Simulation summary

* α-LiSiON: r2SCAN (remark: signs depend on the cell's orientation) purely electronic Pockels coefficient r33 -0.11 pm/V, purely electronic Pockels coefficient r51 -0.09 pm/V, purely electronic Pockels coefficient r42 -0.11 pm/V, purely electronic Pockels coefficient r13 -0.09 pm/V, purely electronic Pockels coefficient r23 -0.13 pm/V
* CaNb2O4 [#57]: r2SCAN + spin-orbit coupling undoped electrical conductivity over relaxation time along the a axis at 900 K 0.00068 ×10¹⁸ per Ω m s, undoped conductivity σ along lattice vector b divided by scattering time τ at 900 K 0.00060 ×10¹⁸ per Ω m s, intrinsic electrical conductivity in the c direction divided by the relaxation time at 900 K 0.00069 ×10¹⁸ per Ω m s
* CaSn5Se6 [#12]: r2SCAN + spin-orbit coupling (remark: The undoped crystal's own electrons and holes change the coefficient by 10 μV/K or more up to 10¹⁹ per cm³ at 600 K and up to 10¹⁹ at 900 K, and the second set's often at heavier doping and lower temperature too. Those values hang on the gap, and on giving electrons and holes the same relaxation time. r2SCAN usually makes a gap too narrow. HSE06 gives these bands a gap of 0.35 eV) Seebeck coefficient α (undoped, direction of maximum σ, T = 300 K) 38 μV K⁻¹, Seebeck coefficient α (undoped, direction of maximum σ, T = 600 K) 50 μV K⁻¹, Seebeck coefficient α (undoped, direction of maximum σ, T = 900 K) 49 μV K⁻¹, intrinsic thermopower along the second most conductive direction at 300 K 84 μV K⁻¹, intrinsic thermopower along the second most conductive direction at 600 K 45 μV K⁻¹, intrinsic thermopower along the second most conductive direction at 900 K 21 μV K⁻¹
* CuZnPdO4 [Imma], at 600 K: r2SCAN cutoff frequency for 50% of the phonon heat transport 62 1/cm, cutoff frequency for 90% of the phonon heat transport 181 1/cm